DFT results

compound & system & functional & remark & result \\
\hline
native oxide of Co metal (wurtzite CoO(0001) model, 5.7 bridging OH groups per nm²) & MoCl5 adsorbed on a full inhibitor layer of acetylacetone (enol) (bound by Hacac + OH* → C5H7O2* + H2O; 2.8 per nm²), less one molecule per cell,, 1.40 nm² cell & r2SCAN+rVV10 & a surface atom is drawn up, over an unknown barrier & nearest-neighbor distance from the molecule's Cl to surface Co 2.30 Å; nearest-neighbor distance from the molecule's Mo to surface O 1.67 Å; z(Mo, precursor) − z(top heavy atom, undisturbed layer) -0.2 Å; net QTAIM (Bader) charge of the adsorbed species -0.81 e \\
bare Co(0001) & HfCl4 adsorbed on a full inhibitor layer of acetic acid (bound by AcOH → C2H3O2* + ½ H2; 6.8 per nm²), less one molecule per cell,, 1.47 nm² cell & r2SCAN+rVV10 & the inhibitors move aside, over an unknown barrier & nearest-neighbor distance from the molecule's Cl to surface Co 2.43 Å; closest Hf···O contact, Hf of the molecule to O of an inhibitor 2.01 Å; z(Hf, precursor) − z(top heavy atom, undisturbed layer) -0.2 Å; net QTAIM (Bader) charge of the adsorbed species -0.05 e \\